Calculated properties

## rhombohedral InGd3O6 (No. 148)
DFT-r2SCAN results
nearest neighbours (In–O): 2.17 Å
nearest neighbours (Gd–O): 2.25 Å

## Sc3GaO6 (Cmc21)
DFT-r2SCAN results
remark: signs depend on the cell's orientation
piezoelectric strain coefficient (d15): 6.0 pC/N
piezoelectric strain coefficient (d24): 9.0 pC/N
piezoelectric strain coefficient (d31): -0.5 pC/N
piezoelectric strain coefficient (d32): -0.6 pC/N
piezoelectric strain coefficient (d33): 1.6 pC/N

## CdAs2 (P41212)
r2SCAN+rVV10 results
remark: without LO-TO splitting
highest zone-center phonon frequency: 269 cm-1

## In3AlSb4 (I-42m)
r2SCAN+rVV10 results
rms displacement at 298 K (In, c): 0.123 Å
rms displacement at 298 K (In, perpendicular to c): 0.123 Å
rms displacement at 298 K (Al, c): 0.114 Å
rms displacement at 298 K (Al, perpendicular to c): 0.116 Å
rms displacement at 298 K (Sb, c): 0.111 Å
rms displacement at 298 K (Sb, perpendicular to c): 0.112 Å

## hexagonal Al11MgLaO19 (No. 186)
DFT-r2SCAN results
hole Frohlich coupling: 4.98
hole polaron binding: 406 meV
mean longitudinal polar phonon: 77 meV

## orthorhombic ScB2C2 (No. 55)
r2SCAN + spin-orbit coupling results
remark: The undoped crystal's own electrons and holes change the coefficient by 10 μV/K or more up to 10²¹ per cm³ at 300 K, up to 10²¹ at 600 K and up to 10²¹ at 900 K, and the second set's often at heavier doping and lower temperature too. Those values, of which some even have their sign reversed, hang on the overlap, and on giving electrons and holes the same relaxation time. r2SCAN can close a real gap
undoped conductivity over relaxation time (a, 300 K): 290 ×10¹⁸ per Ω m s
undoped conductivity over relaxation time (a, 600 K): 290 ×10¹⁸ per Ω m s
undoped conductivity over relaxation time (a, 900 K): 290 ×10¹⁸ per Ω m s
undoped conductivity over relaxation time (b, 300 K): 260 ×10¹⁸ per Ω m s
undoped conductivity over relaxation time (b, 600 K): 260 ×10¹⁸ per Ω m s
undoped conductivity over relaxation time (b, 900 K): 260 ×10¹⁸ per Ω m s

## epsilon-InSe (No. 187), at T = 300 K
r2SCAN+rVV10 results
cubic forces at classical thermal displacements percent of harmonic: 19
four phonon percent of heat carrying phonons scattering: 15
tunnelling percent of conductivity: 1

## Si2Te (Cmcm), holes
r2SCAN + spin-orbit coupling results
remark: The undoped crystal's own electrons and holes change the coefficient by 10 μV/K or more up to 10²⁰ per cm³ at 300 K, up to 10²⁰ at 600 K and up to 10²⁰ at 900 K, and the second set's often at heavier doping and lower temperature too. Those values, of which some even have their sign reversed, hang on the overlap, and on giving electrons and holes the same relaxation time. r2SCAN can close a real gap. HSE06 gives these bands a gap of 0.05 eV
Seebeck coefficient at 300 K (doping 1e+18 per cm³): 11 μV/K
Seebeck coefficient at 300 K (doping 1e+19 per cm³): 14 μV/K
Seebeck coefficient at 300 K (doping 1e+20 per cm³): 25 μV/K
Seebeck coefficient at 300 K (doping 1e+21 per cm³): 28 μV/K